Q: What does BEEF-vdW give for Pb3SSe2 [C2/c]?
A: The computed min. direct gap is 0.638 eV.

Task: estimate the HSE06 result for alpha-SrSiO₃ [C2/c] ((100) biaxial strain, ε = +1.6%).
Answer: computed min. direct gap 6.369 eV, energy difference ΔE with respect to the unstrained lattice 3.586 meV atom⁻¹ and average in-plane stress (tensile positive) 2.338 GPa

Task: estimate the HSE06 result for the cesium actinium telluride CsAcTe₂ [P6₃/mmc].
Answer: computed min. direct gap 2.963 eV

Q: What does evGW0@r²SCAN give for ordered In₀.₂₅Al₀.₇₅Sb [P4̄3m] (under 3 GPa)?
A: The computed min. direct gap is 1.532 eV.